tetragonal AgAu (space group P4/nmm, No. 129); DFT-HSE06; computed band gap: 0.00 eV
tetragonal Hg6SeTe5 (space group P-4m2, No. 115); DFT-PBEsol; energy of formation: -0.15 eV per atom
rhombohedral Be2CdZn2S5 (space group R3m, No. 160), under 4 GPa; DFT-r2SCAN (remark: without LO-TO splitting); top optical phonon: 657 cm⁻¹
α′-Ag3In (space group Pm-3m, No. 221), under +1.12% shear between [001] and [110]; PET-MAD-S 1.6 (machine-learned potential); lowest optical phonon at the zone centre (negative if imaginary): 91.97 cm⁻¹
trigonal CsNaHgF6 (space group P312, No. 149); DFT-PBEsol; density of states within about 0.2 eV of the Fermi level: 1.203 states/eV per atom
tetragonal LaNaOSe (space group P4/nmm, No. 129); MS1 (remark: doubtful); hole mass (harmonic mean over directions): 0.741 m_e
ScCu5 (space group F-43m); SCAN+rVV10; density of states within about 0.2 eV of the Fermi level: 0.584 states/eV per atom
FeAlGe (space group P4/nmm), +2.25% shear strain between [110] and [001]; PBEsol+DMFT; largest lasting moment of a d shell in the paramagnet: 0.255 μB; largest instantaneous moment of a d shell: 1.659 μB; mass enhancement of the quasiparticles: 1.329